{"compound": "InHf2Zr3N4", "space_group": "C2/m", "method": "r2SCAN", "density of states within about 0.4 eV of the Fermi level [states/eV per atom]": 0.455, "energy of mixing from InHf5N4 and InZr5N4 in the C2/m structure [meV/atom]": -7.408}